Simulation summary

crystal  symmetry  case  functional  theoretical E_gap [eV]
B3N2P  I-4m2  -1.6% uniaxial strain along [110]  r²SCANh  1.9
Cu2AuSbSe4  I-42m, #121  -  LAK  0.0
MgCdSc8Zr2  I4/mmm  +1.6% biaxial strain in the (110) plane  DFT (LDA)  0.0
ordered Sc0.25In0.25Al0.5N  P2/m, #10  -  DD-r²SCANH  3.2
Mg3MoAs4  Pmn21, #31  -  TASK  1.0
Ti6Nb2VZn3  Cmmm, #65  +2.4% biaxial strain parallel to (001)  r²SCAN+SOC  0.0
Rb3Sc3Te4Se2  C2/m, #12  -  hybrid DFT (HSE06)  1.8
Ru2IrNi2Al5  P4mm, #99  uniaxially strained by -3% along [100]  DFT (PBEsol)  0.0